First-principles data

Crystal; Space group; Method; Result
ZnAs₂ (zinc diarsenide); No. 98; r²SCAN; "elastic constant (C11) 72.1 GPa; elastic constant (C12) 49.3 GPa; elastic constant (C13) 33.5 GPa; elastic constant (C33) 111 GPa; elastic constant (C44) 44.2 GPa; elastic constant (C66) 53.4 GPa"
CuAsO₂; No. 5; r²SCAN; "elastic constant (C11) 65.1 GPa; elastic constant (C12) 20.8 GPa; elastic constant (C13) 31.7 GPa; elastic constant (C22) 72.4 GPa; elastic constant (C23) 31.4 GPa; elastic constant (C33) 119 GPa"
Al₅CuSe₈; No. 5; r²SCAN; elastic constant (C46) 0.3 GPa
Ca2YSbO6; R3; r²SCAN; "elastic constant (C11) 265 GPa; elastic constant (C12) 116 GPa; elastic constant (C13) 96.3 GPa; elastic constant (C33) 174 GPa; elastic constant (C44) 81.5 GPa; elastic constant (C14) -5.8 GPa"
defect chalcopyrite In₂HgTe₄; -; r²SCAN+rVV10 and r²SCAN; "elastic constant (C11) 40.4 GPa; elastic constant (C12) 22.1 GPa; elastic constant (C13) 23.8 GPa; elastic constant (C33) 41.6 GPa; elastic constant (C44) 21.1 GPa; elastic constant (C66) 20.7 GPa"
BiLaCaSrO₆; No. 7; r²SCAN; "elastic constant (C11) 194 GPa; elastic constant (C12) 93.5 GPa; elastic constant (C13) 78.2 GPa; elastic constant (C22) 201 GPa; elastic constant (C23) 75.8 GPa; elastic constant (C33) 186 GPa"
SnBeAsP; No. 24; r²SCAN; "elastic constant (C44) 61.6 GPa; elastic constant (C55) 61.4 GPa; elastic constant (C66) 64.7 GPa"
CsCdPO4; P21; r²SCAN; "elastic constant (C44) 14.6 GPa; elastic constant (C55) 12.9 GPa; elastic constant (C66) 18.2 GPa; elastic constant (C15) -4.6 GPa; elastic constant (C25) 3.3 GPa; elastic constant (C35) -6.0 GPa"